DFT results

Q: What does transition-state theory on HSE06-D3(BJ)//r2SCAN+rVV10 give for the reaction GeH4(g) + Cl* → H* + GeH3Cl(g) (exchange with a surface group; the two bonds swap partners) at a surface Si atom that is rebonded to a step on Cl-covered Si(001)-2×1 with rebonded SB steps (4.73 nm² cell) (remark: not checked against measurements)?
A: The log10[k(800 °C)/s⁻¹], starting from the adsorbed state is 4.4.

Task: estimate the transition-state theory on rev-vdW-DF2//r2SCAN+rVV10 result for the reaction H2O(g) → OH* + H* (dissociative adsorption; OH goes to the Si atom and H to the Ge atom) at the two atoms of one dimer (bare Si and bare Ge) on clean Si(001)-2x1 (2.36 nm² cell) (remark: r2SCAN+rVV10 missed its lab check on barriers).
Answer: log10[k(800 °C)/s⁻¹], starting from the adsorbed state 10.6 and log10[k(1000 °C)/s⁻¹], starting from the adsorbed state 11.0

Q: What does transition-state theory on rev-vdW-DF2//r2SCAN+rVV10 give for the reaction O-SiMe2(NMe2)* + MeOH → O-SiMe2(OMe)* + HNMe2 (co-reactant's ligand exchange; following O-H* + SiMe2(NMe2)2 → O-SiMe2(NMe2)* + HNMe2; the grafted Si is bonded to one O of the surface) on α-cristobalite SiO2(101) with 4.9 single Si-OH groups per nm² (1.63 nm² cell) (remark: r2SCAN+rVV10 missed its lab check on barriers; a higher saddle may lie on the way)?
A: The log10[k(100 °C)/s⁻¹], starting from the adsorbed state is -2.8, the log10[k(200 °C)/s⁻¹], starting from the adsorbed state is 0.5, the log10[k(300 °C)/s⁻¹], starting from the adsorbed state is 2.6 and the log10[k(400 °C)/s⁻¹], starting from the adsorbed state is 4.1.